Cs2HgGe [Cmcm], (100) surface by DFT (r2SCAN) → surface energy 0.18 J/m²